Calculated properties

Calculations on MgCu3O4 (No. 65) with DFT-r2SCAN yield a cell volume per atom of 10 Å³ per atom.
Calculations on Cu8Al (No. 139) with DFT-PBEsol yield a cell volume per atom of 12 Å³ per atom.
With MACE-MPA-0 (machine-learned potential), we obtain for IrCo3Si2 (No. 26) a cell volume per atom of 12 Å³ per atom.
Calculations on ordered Hf0.75Zr0.25O2 (No. 121) with LAK yield a cell volume per atom of 11 Å³ per atom.